Calculated properties

According to HSE06, Lu3GeV7WO24 [No. 1] (remark: the magnetic order is undecided) has a magnetic energy difference ΔE = E_other − EFM (lowest-energy other order) of 0.0 meV per magnetic atom. At the r²SCAN level, NaGdI4 [No. 10] shows a magnetic energy difference ΔE = E_other − EFM (lowest-energy other order) of -1 meV per magnetic atom. According to r²SCAN, Ti5O9 [No. 8] (remark: the magnetic order is undecided) has a magnetic energy difference ΔE = E_other − EFM (lowest-energy other order) of 4 meV per magnetic atom. At the r²SCAN level, inverse Heusler Co2NiGa shows a magnetic energy difference ΔE = E_other − EFM (lowest-energy other order) of -19.7 meV per magnetic atom. At the r2SCAN+U+rVV10 level, Ni2TiRe2TeO14 [No. 143] (remark: the magnetic order is undecided) shows a magnetic energy difference ΔE = E_other − EFM (lowest-energy other order) of -2 meV per magnetic atom. At the r²SCAN level, Gd3SiO5N [No. 36] (remark: the magnetic order is undecided) shows a magnetic energy difference ΔE = E_other − EFM (lowest-energy other order) of -3.4 meV per magnetic atom. According to r2SCAN+U, Rb2NaCrF6 [No. 225] (remark: the magnetic order is undecided) has a magnetic energy difference ΔE = E_other − EFM (lowest-energy other order) of 0.0 meV per magnetic atom. According to r²SCAN, VBe2C2 [No. 164] has a magnetic energy difference ΔE = E_other − EFM (lowest-energy other order) of -6 meV per magnetic atom. At the r²SCAN level, MnFe3N4 [P-4m2] shows a magnetic energy difference ΔE = E_other − EFM (lowest-energy other order) of -238 meV per magnetic atom. According to r2SCAN+U, Ba15BiCu8W8O48 [No. 1] (remark: the magnetic order is undecided) has a magnetic energy difference ΔE = E_other − EFM (lowest-energy other order) of 0.3 meV per magnetic atom. At the r²SCAN level, Sr2CeRuO6 [No. 14] shows a magnetic energy difference ΔE = E_other − EFM (lowest-energy other order) of -1.1 meV per magnetic atom. According to r²SCAN, Na2CaMn2GeV2O12 [No. 142] has a magnetic energy difference ΔE = E_other − EFM (lowest-energy other order) of -7 meV per magnetic atom.